Calculated properties

According to PBEsol, AcLa2S4 [Cmcm, #63] has a shear modulus of 29 GPa and a Young's modulus of 76 GPa.

According to r2SCAN, Li13N28W15 [C2/m, #12] has a shear modulus of 122 GPa and a Young's modulus of 305 GPa.

At the r2SCAN level, Hf7O16Te [C2, #5] shows a shear modulus of 66 GPa and a Young's modulus of 160 GPa.

At the r2SCAN level, Co5Si9Th5Y3 [Amm2, #38] shows a shear modulus of 35 GPa and a Young's modulus of 94 GPa.

According to r2SCAN, CoIr4 [P63/mmc, #194] has a shear modulus of 207 GPa and a Young's modulus of 515 GPa.

According to r2SCAN, calcium tetrafluoroborate [P4/nnc, #126] has a shear modulus of 18 GPa and a Young's modulus of 44 GPa.

At the r2SCAN level, Cl16SiZn6 [I-43m, #217] shows a shear modulus of 6 GPa and a Young's modulus of 16 GPa.

According to r2SCAN, D022 tantalum trialuminide [I4/mmm, #139] has a shear modulus of 115 GPa and a Young's modulus of 272 GPa.

At the r2SCAN level, C4Hf4NNb [C2/m, #12] shows a shear modulus of 205 GPa and a Young's modulus of 490 GPa.

At the r2SCAN+rVV10 level, CuLiNiSb2Zn [P4/nmm, #129] shows a shear modulus of 33 GPa and a Young's modulus of 86 GPa.

At the r2SCAN level, NNaS25Ta4Ti9 [P3, #143] shows a shear modulus of 17 GPa and a Young's modulus of 41 GPa.

At the r2SCAN+D4 level, AuTe5Y6 [P-3m1, #164] shows a shear modulus of 28 GPa and a Young's modulus of 74 GPa.

According to r2SCAN, sulvanite Cu3S4V [P-43m, #215] has a shear modulus of 28 GPa and a Young's modulus of 70 GPa.

At the r2SCAN level, Co7GaLu4 [P-3m1, #164] shows a shear modulus of 25 GPa and a Young's modulus of 71 GPa.

According to r2SCAN, SSc6Se5 [C2/m, #12] has a shear modulus of 51 GPa and a Young's modulus of 128 GPa.

At the r2SCAN level, cerium(IV) silicate [I41/amd, #141] shows a shear modulus of 62 GPa and a Young's modulus of 165 GPa.